{"compound": "InGaZnO₄ (amorphous, quench rate = 3 K/ps)", "system": "O atom (bonded to 1 In, 2 Ga and 1 Zn; 3.37 Å from the defect) at an O vacancy holding one H (charge -1; as H on metal; the missing O was bonded to 2 In and 1 Zn; nearest metals Zn at 1.4 Å, Ga at 1.5 Å, In at 2.4 Å, Zn at 2.9 Å and Zn at 3.5 Å)", "method": "r²SCAN", "remark": "not checked against measurements; a learned potential made the glass; metals trap two of the electrons, and in HSE06 such forms are almost never as stable as charge +1; without the cell's charged background, about 0.2 eV higher per unit of positive charge; with the core hole its sign may differ", "O 1s binding energy shift without final-state effects, relative to the O average in the defect-free film [eV]": 0.38, "initial-state oxygen 1s core-electron binding energy minus that of the same atom without the defect [eV]": 0.09}
{"compound": "In-Ga-Zn oxide (amorphous, 3:2:1 metal atomic ratio)", "system": "O atom (bonded to 2 In, 1 Ga and 1 Zn; to 2 In and 1 Ga without the defect; 3.16 Å from the defect) at an O vacancy (charge 0; the missing O was bonded to 2 In, 1 Ga and 1 Zn; nearest metals Zn at 1.7 Å, Ga at 1.7 Å, In at 2.6 Å, In at 3.0 Å and In at 3.7 Å)", "method": "r²SCAN", "remark": "not checked against measurements; a learned potential made the glass; with the core hole its sign may differ", "O 1s binding energy shift without final-state effects, relative to the O average in the defect-free film [eV]": 0.33, "initial-state oxygen 1s core-electron binding energy minus that of the same atom without the defect [eV]": -0.02}
{"compound": "In-Ga-Zn oxide (amorphous, 4:2:3 metal atomic ratio)", "system": "O atom (neighbours Zn at 1.89 Å (which has 4 O), In at 2.07 Å (4 O), In at 2.15 Å (6 O); 2.56 Å from the defect) at interstitial H (charge -1; as H on metal; nearest metals In at 1.8 Å, In at 2.0 Å, Ga at 2.8 Å, Zn at 3.3 Å and Zn at 3.4 Å)", "method": "r²SCAN", "remark": "not checked against measurements; a learned potential made the glass; usually not the lowest form at this charge; includes a lasting rearrangement of the glass; without the cell's charged background, about 0.2 eV higher per unit of positive charge; with the core hole its sign may differ", "O 1s binding energy shift without final-state effects, relative to the O average in the defect-free film [eV]": -0.26, "initial-state oxygen 1s core-electron binding energy minus that of the same atom without the defect [eV]": -0.59}
{"compound": "In-Ga-Zn oxide (amorphous, 1:1:2 metal atomic ratio)", "system": "O atom (bonded to 1 Ga and 2 Zn; 2.15 Å from the defect) at interstitial H (charge -1; as a hydroxyl; nearest metals Zn at 2.3 Å, Zn at 2.4 Å, In at 2.5 Å, Zn at 2.8 Å and Zn at 3.1 Å)", "method": "r²SCAN", "remark": "not checked against measurements; a learned potential made the glass; metals trap two of the electrons, and in HSE06 such forms are almost never as stable as charge +1; without the cell's charged background, about 0.2 eV higher per unit of positive charge; with the core hole its sign may differ", "O 1s binding energy shift without final-state effects, relative to the O average in the defect-free film [eV]": -0.26, "initial-state oxygen 1s core-electron binding energy minus that of the same atom without the defect [eV]": 0.03}